DFT results

According to r2SCAN+rVV10, Hf0.5Zr0.5O2:Al (Pca2₁, 6.25% cation-site substitution, 1.56% of O sites vacant for charge balance) (clamped to the polar phase's (111) plane at +2% biaxial strain, in its own lowest orientation, one quasi-random Hf15Zr15Al2O63 cell) (remark: not checked against measurements) has a ΔE vs. polar Pca21 film of 0.0 meV per formula unit.
According to DFT-LDA, Hf0.5Zr0.5O2:La (Pca2₁, 6.25% cation-site substitution, 1.56% of O sites vacant for charge balance) (clamped to the polar phase's (001) plane at -3% biaxial strain, in its own lowest orientation, one quasi-random Hf15Zr15La2O63 cell) (remark: not checked against measurements) has a ΔE vs. polar Pca21 film of -56.7 meV per formula unit.